formula  symmetry  system  functional  average volume per atom [Å³/atom]
Ca$_2$ZrSnO$_6$  I4/m  -  SevenNet-0 (machine-learned potential)  13.3
Rh$_3$PtNi$_2$Al$_6$  P4mm  (001) plane strained biaxially by -1.5%  PET-OMat-S (machine-learned potential)  13.1
Cd5Sn  R32  +1% biaxial strain in the (0001) plane  PET-OMat-S (machine-learned potential)  24.4
ScCu$_3$Se$_3$  R$\bar{3}$  under an applied pressure of 10 GPa  PET-OMat-S+D3(BJ) (machine-learned potential)  15.9